Calculated properties

compound, space group, case, method, remark, result
amorphous Al2O3 with 7.2 OH per nm², -, "reaction [C2H3O2]* + AlMe2(OiPr) → Me* + [C2H3O2]AlMe(OiPr)* (AlMe2(OiPr) = isopropoxodimethylaluminium) at a full inhibitor layer of acetic acid (bound by AcOH + OH* → C2H3O2* + H2O; 5.4 per nm²), less one molecule per cell,, 1.11 nm² cell", r²SCAN+rVV10, not checked against measurements; an unconfirmed saddle; one patch of a glass that a learned potential made; the reference layer relaxed to a lower form; the slab has a lower form, transition-state energy (relative to the separated reactants) 0.37 eV; activation barrier (from the adsorbed state) 2.06 eV
4H-SiC, P63mc, "B on Si's site, on the hexagonal site of Si, net spin 1 μB at charge 0 and 0 μB at charge -1", r²SCAN + one-dimensional multiphonon theory with HSE06 coupling, "from an extrapolated curve; near or past the s-wave limit, so it only shows fast capture; such values missed their lab check badly, and real capture can be far faster", direct multiphonon capture cross-section at 300 K (hole capture at charge -1) 2.2e-14 cm²
reactant complex of the gas-phase reaction Zr(N(CH3)2)4 + Si(NH2)4 → Zr(NHSi(NH2)3)(N(CH3)2)3 + HN(CH3)2, -, singlet; second reactant: a molecular model of an amino group; surface modeled: silicon nitride, PBE0-D3(BJ)//ωB97X-D3(BJ), not checked against measurements, enthalpy at 298 K relative to the separated reactants -64.1 kJ/mol
low-density a-InGaZnO4 (ρ = 5.53 g/cm³), -, "24 In atoms, defect-free, quenched sample 4", r²SCAN, not checked against measurements; a learned potential made the glass, standard deviation over atoms of the initial-state In 1s shift 0.20 eV; lowest initial-state In 1s binding-energy shift (relative to their mean) -0.43 eV; highest initial-state In 1s binding-energy shift (relative to their mean) 0.33 eV